ωB97X-D3(BJ) run on gas-phase ligand-exchange reaction ScHBr₂ + BH₃ → ScH₂Br + BH₂Br finished: distance between the newly bonded Sc and H atoms in the first product = 1.80 Å, Mayer bond index for the Sc-H bond formed in the first product = 0.96, Hirshfeld partial charge on the Sc atom of the first product = 0.69 e, r_B–Br (new bond in product 2) = 1.89 Å, Mayer bond order of the new B-Br bond in the second product = 1.34, Hirshfeld charge on B in the second product = 0.15 e